First-principles data

Crystal & Symmetry & Method & Result \\
\hline
Ca$_5$Ge$_3$ & No. 140 & r2SCAN & nearest neighbours (Ge–Ge) 2.56 Å; nearest neighbours (Ca–Ge) 3.02 Å \\
CaCl$_6$Cs$_2$Sr & No. 225 & r²SCAN+rVV10 & nearest neighbours (Ca–Cl) 2.68 Å; nearest neighbours (Sr–Cl) 2.81 Å; nearest neighbours (Cs–Cl) 3.88 Å \\
Ca$_2$PPd$_2$ & No. 15 & r2SCAN & nearest neighbours (Pd–P) 2.48 Å; nearest neighbours (Ca–Pd) 2.95 Å \\
CuNi$_2$Sc$_3$Zn$_3$ & No. 189 & r2SCAN & nearest neighbours (Cu–Zn) 2.47 Å; nearest neighbours (Ni–Zn) 2.59 Å; nearest neighbours (Sc–Ni) 2.69 Å \\
Ni$_4$Zn$_3$Zr & No. 51 & r2SCAN & nearest neighbours (Ni–Zn) 2.48 Å; nearest neighbours (Zr–Ni) 2.63 Å \\
C$_{13}$H$_{14}$N$_4$O$_4$ & No. 2 & r²SCAN+rVV10 & nearest neighbours (H–N) 1.02 Å; nearest neighbours (C–H) 1.08 Å; nearest neighbours (H–O) 1.10 Å; nearest neighbours (O–N) 1.22 Å; nearest neighbours (C–O) 1.23 Å; nearest neighbours (C–N) 1.33 Å \\
BaLuCo4O7 & Cc & r²SCAN+U & nearest neighbours (Co–O) 1.83 Å; nearest neighbours (Lu–O) 2.19 Å; nearest neighbours (Ba–O) 2.74 Å \\
Ba$_2$Ir$_4$Si$_5$ & No. 63 & r2SCAN & nearest neighbours (Ir–Si) 2.32 Å; nearest neighbours (Ba–Si) 3.32 Å \\
alpha-metaboric acid (B$_3$H$_3$O$_6$) & - & r²SCAN+rVV10 & nearest neighbours (H–O) 0.98 Å; nearest neighbours (B–O) 1.36 Å \\
C$_{16}$H$_{14}$Cl$_2$O$_2$ & No. 2 & r²SCAN+rVV10 & nearest neighbours (C–H) 1.08 Å; nearest neighbours (C–C) 1.39 Å; nearest neighbours (C–O) 1.41 Å; nearest neighbours (C–Cl) 1.74 Å \\
Pd5AlSi & P4/mmm & r2SCAN & nearest neighbours (Pd–Si) 2.43 Å; nearest neighbours (Pd–Al) 2.75 Å; nearest neighbours (Pd–Pd) 2.75 Å \\
FeInNb$_2$ & No. 123 & r2SCAN & nearest neighbours (Nb–Fe) 2.64 Å; nearest neighbours (In–In) 2.96 Å \\
CaGaIn$_5$ & No. 123 & r2SCAN & nearest neighbours (In–Ga) 2.91 Å; nearest neighbours (In–In) 3.16 Å; nearest neighbours (Ca–In) 3.30 Å \\
C$_6$H$_{18}$Cl$_2$N$_{18}$O$_4$Zn & No. 143 & r²SCAN+rVV10 & nearest neighbours (N–H) 1.02 Å; nearest neighbours (C–H) 1.08 Å; nearest neighbours (C–N) 1.30 Å; nearest neighbours (O–Cl) 1.45 Å; nearest neighbours (Zn–N) 2.05 Å; nearest neighbours (H–Cl) 2.25 Å \\
Ru$_4$Sc$_{11}$ & No. 225 & r2SCAN & nearest neighbours (Sc–Ru) 2.63 Å \\
C4H5AgN2 & P21/c & r²SCAN+rVV10 & nearest neighbours (C–H) 1.08 Å; nearest neighbours (C–N) 1.34 Å; nearest neighbours (Ag–N) 2.06 Å \\
Ag$_2$Ca$_3$Ge & No. 164 & r2SCAN & nearest neighbours (Ca–Ge) 3.08 Å; nearest neighbours (Ca–Ag) 3.10 Å \\
KPuTe$_3$Zn & No. 63 & r²SCAN+rVV10 & nearest neighbours (Zn–Te) 2.63 Å; nearest neighbours (Pu–Te) 3.13 Å; nearest neighbours (K–Te) 3.53 Å \\
Ce$_3$K$_4$PaS$_8$ & No. 166 & r²SCAN+rVV10 & nearest neighbours (Pa–S) 2.80 Å; nearest neighbours (Ce–S) 2.87 Å; nearest neighbours (K–S) 3.18 Å \\
RhZn2Al & I-4m2 & r2SCAN & nearest neighbours (Rh–Zn) 2.64 Å; nearest neighbours (Zn–Al) 2.64 Å \\
NaSe$_4$Sn$_2$Tl & No. 10 & r²SCAN+rVV10 & nearest neighbours (Sn–Se) 2.76 Å; nearest neighbours (Na–Se) 2.96 Å; nearest neighbours (Tl–Se) 3.14 Å \\
C$_2$H$_6$K$_3$O$_8$P & No. 2 & r²SCAN+rVV10 & nearest neighbours (H–O) 0.97 Å; nearest neighbours (H–C) 1.09 Å; nearest neighbours (C–O) 1.26 Å; nearest neighbours (P–O) 1.51 Å; nearest neighbours (K–O) 2.68 Å \\
FeK$_4$P$_2$S$_8$ & No. 2 & r²SCAN+rVV10 & nearest neighbours (P–S) 2.01 Å; nearest neighbours (Fe–S) 2.24 Å; nearest neighbours (K–S) 3.10 Å \\
Ra2PtH4 & I4/mmm & r2SCAN & nearest neighbours (Pt–H) 1.66 Å; nearest neighbours (Ra–H) 2.70 Å \\
Y7PtBr12 & R-3 & r²SCAN+rVV10 & nearest neighbours (Y–Pt) 2.68 Å; nearest neighbours (Y–Br) 2.86 Å \\
C$_{10}$H$_{10}$FeN$_{12}$O$_2$ & No. 14 & r²SCAN+rVV10 & nearest neighbours (O–H) 0.98 Å; nearest neighbours (C–H) 1.08 Å; nearest neighbours (N–N) 1.31 Å; nearest neighbours (C–N) 1.33 Å; nearest neighbours (Fe–N) 1.96 Å \\
AuNbRhRu & No. 47 & r2SCAN & nearest neighbours (Nb–Ru) 2.74 Å; nearest neighbours (Rh–Au) 2.74 Å \\
As$_3$In$_2$K$_3$ & No. 64 & r²SCAN+rVV10 & nearest neighbours (In–As) 2.65 Å; nearest neighbours (K–As) 3.30 Å \\
Er2NCl3 & C2/m & r²SCAN+rVV10 & nearest neighbours (Er–N) 2.20 Å; nearest neighbours (Er–Cl) 2.70 Å \\
Br$_6$Fr$_5$Tl & No. 12 & r²SCAN+rVV10 & nearest neighbours (Tl–Br) 3.40 Å; nearest neighbours (Fr–Br) 3.62 Å \\
C$_9$H$_8$ClN$_9$O$_6$ & No. 2 & r²SCAN+rVV10 & nearest neighbours (H–N) 1.02 Å; nearest neighbours (C–H) 1.08 Å; nearest neighbours (O–N) 1.22 Å; nearest neighbours (C–N) 1.28 Å; nearest neighbours (C–C) 1.38 Å; nearest neighbours (H–Cl) 2.01 Å \\
CdIr$_2$S$_4$ & No. 227 & r2SCAN & nearest neighbours (Ir–S) 2.38 Å; nearest neighbours (Cd–S) 2.54 Å \\